DFT results

reaction Rh(MeCp)* → Rh(cyclo[C(CH2)CHCHCHCH])* + H* on Rh(111) by harmonic transition-state theory on RPBE//rev-vdW-DF2 (remark: an adsorbate's ring lies on the surface, and has nearly left its metal) → log10 of the backward rate constant in s⁻¹ (300 °C, per site at unit coverages) 8.6
AlH(CH<sub>3</sub>)<sub>2</sub>(a) → AlH(CH<sub>3</sub>)(a) + CH<sub>3</sub>(a) on Al-terminated RuAl(100) with 6.5 adsorbed CH<sub>3</sub> per nm², surface cell area 1.07 nm² by harmonic transition-state theory on RPBE//rev-vdW-DF2 (remark: the layer rearranges into a higher form than its reference, and a lower one may exist) → log10 of the backward rate constant in s⁻¹ (300 °C, per site at unit coverages) 7.3, log10 of the reaction probability per collision from the gas (300 °C, if the layer doesn't block it) -18.7
Si<sub>2</sub>H<sub>6</sub>(a) → SiH<sub>3</sub>SiH<sub>2</sub>(a) + H(a) on the Mo(321) surface with a preadsorbed iodine density of 6.3 atoms/nm², surface cell area 1.11 nm² by harmonic transition-state theory on rev-vdW-DF2 (remark: this method missed its lab check on clean surfaces' barriers; the layer rearranges into a higher form than its reference, and a lower one may exist; an adsorbate has partly split; the saddle is mainly another motion than the bond's breaking) → log10 of the backward rate constant in s⁻¹ (300 °C, per site at unit coverages) 4.8
surface reaction SiHBr<sub>3</sub>* → SiBr<sub>3</sub>* + H* over ZrSi<sub>2</sub>(021), Si-terminated, axes c < a < b by harmonic transition-state theory on RPBE//rev-vdW-DF2 → log10 of the backward rate constant in s⁻¹ (300 °C, per site at unit coverages) 1.9, log10 of the reaction probability per collision from the gas (300 °C) -8.9
reaction H2* → 2 H* on Si-terminated IrSi(011) (axes b < a < c) precovered with 15.3 Si per nm², surface cell area 1.57 nm² by harmonic transition-state theory on RPBE//rev-vdW-DF2 (remark: the surface itself rearranges; the layer is metastable) → log10 of the backward rate constant in s⁻¹ (300 °C, per site at unit coverages) -4.1
the reaction Si2H6* → SiH3SiH2* + H* on Si-terminated NbSi2(10-12) precovered with 3.9 N(CH3)2 per nm², 1.53 nm² cell by harmonic transition-state theory on optB88-vdW//rev-vdW-DF2 (remark: the same calculation in rev-vdW-DF2 missed its lab check on clean surfaces' barriers; the surface itself rearranges; the layer rearranges into a higher form than its reference, and a lower one may exist; an adsorbed state may be short-lived) → log10 of the backward rate constant in s⁻¹ (300 °C, per site at unit coverages) 5.9
the reaction SiH3Cl* → SiH2Cl* + H* on Ni/Si-terminated NiSi(111) precovered with 1.9 dmap per nm², 1.54 nm² cell, dmap: 1-dimethylamino-2-propoxide by harmonic transition-state theory on optB88-vdW//rev-vdW-DF2 (remark: the same calculation in rev-vdW-DF2 missed its lab check on clean surfaces' barriers; the layer rearranges into a lower form than its reference; the layer has a lower arrangement that the search missed) → log10 of the backward rate constant in s⁻¹ (300 °C, per site at unit coverages) 3.2
reaction Ru(CH2CHCHCH2)(PhEt)* → Ru(cyclo[C(CHCH3)CHCHCHCHCH])(CH2CHCHCH2)* + H* on Ru(0001), PhEt: ethylbenzene by harmonic transition-state theory on rev-vdW-DF2 (remark: this method missed its lab check on barriers; an adsorbate's ring lies on the surface, and has nearly left its metal; the barrier may be far too high, as the path may not begin at the reactant's lowest pose) → log10 of the backward rate constant in s⁻¹ (300 °C, per site at unit coverages) -1.9